First-principles data

Crystal & System & Method & Remark & Result \\
\hline
methylated amorphous SiO2 (a model of SiOCH), with 2.8 Si-CH3 and 1.4 OH per nm² & reaction O-H* + HfCp(OMe)3 → O-Hf(OMe)3* + CpH (HfCp(OMe)3 = (cyclopentadienyl)trimethoxohafnium), 1.45 nm² cell & ωB97M-V//r2SCAN+rVV10 & not checked against measurements; one patch of a glass that a learned potential made; the slab may have a lower form & ΔE$_{rxn}$ (separated reactants → adsorbed products) -0.73 eV; ΔE$_r$ for non-interacting reactants going to non-interacting products -0.35 eV; reaction energy including product desorption, relative to the separated reactants, with the surface annealed -0.69 eV; by-product desorption energy 0.38 eV \\
the reaction WHF5* + H* → WF5* + H2* on W(110) & - & r2SCAN+rVV10//rev-vdW-DF2 & this method puts whole depositions too far uphill & surface reaction energy ΔE, each adsorbate in its own cell -0.03 eV \\
reaction RhO(Cp)* → RhO* + (Cp)* on Rh(111) & - & optB88-vdW//rev-vdW-DF2 & this method puts whole depositions too far uphill & surface reaction energy ΔE, each adsorbate in its own cell 0.15 eV \\
clean cobalt (0001) surface & reaction Hf(NMe2)4 → C8H23HfN4* + H* (by C-H scission; Hf(NMe2)4 = tetrakis(dimethylamido)hafnium) at a full inhibitor layer of acetylacetone (enol) (bound by Hacac → C5H7O2* + ½ H2; 2.7 per nm²), cell footprint 1.47 nm² & optB88-vdW//r2SCAN+rVV10 & not checked against measurements; a product has no bond to the surface, and might desorb; the inhibitors move aside, over an unknown barrier & ΔE$_{rxn}$ (separated reactants → adsorbed products) 0.25 eV \\